| Crystal | Space group | System | Functional | Remark | Result |
|---|---|---|---|---|---|
| moly disilicide | I4/mmm | (001) cleavage through a layer of substitutional C on Si sites, C11b structure, 2.44 C per nm² or 1 per 4 primitive cells of the plane, charge-neutral cell, cleaved between atomic planes 1.33 Å apart, Si-terminated on both sides | r2SCAN meta-GGA | - | traction (at a rigid opening of 2.2 Å) 4.03 GPa |
| elemental magnesium | P6₃/mmc | brittle cleavage parallel to the (0001) crystallographic plane, cleaved between atomic layers spaced 2.57 Å apart | r2SCAN meta-GGA | - | traction (at a rigid opening of 0.15 Å) 3.68 GPa; traction (at a rigid opening of 0.3 Å) 5.98 GPa; traction (at a rigid opening of 0.45 Å) 7.25 GPa; traction (at a rigid opening of 0.6 Å) 7.73 GPa; traction (at a rigid opening of 0.64 Å) 7.74 GPa; traction (at a rigid opening of 0.8 Å) 7.49 GPa |
| Cu₃Pd | Pm-3m | brittle cleavage parallel to the (111) crystallographic plane, L1₂, split between two mixed Cu+Pd planes spaced 2.12 Å apart | r2SCAN meta-GGA | - | traction (at a rigid opening of 0.15 Å) 13.5 GPa; traction (at a rigid opening of 0.3 Å) 20.0 GPa; traction (at a rigid opening of 0.45 Å) 22.0 GPa; traction (at a rigid opening of 0.6 Å) 21.5 GPa; traction (at a rigid opening of 0.8 Å) 18.8 GPa; traction (at a rigid opening of 1.05 Å) 14.9 GPa |
| hafnium disilicide | Cmcm | brittle cleavage parallel to the (100) crystallographic plane, C49 structure, axes c < a < b, cut through an atomic plane whose atoms are split between the two faces, 1 Hf + 1 Si per cell outermost on one face and 1 Hf + 3 Si per cell on the other | r2SCAN meta-GGA | r2SCAN probably overstates the clean faces' magnetism; this cut was chosen for its relaxed work, and a flat one may break fewer bonds | traction (at a rigid opening of 0.15 Å) 13.8 GPa; traction (at a rigid opening of 0.3 Å) 22.0 GPa; traction (at a rigid opening of 0.45 Å) 26.0 GPa; traction (at a rigid opening of 0.6 Å) 26.9 GPa; traction (at a rigid opening of 0.8 Å) 25.3 GPa; traction (at a rigid opening of 1.05 Å) 21.7 GPa |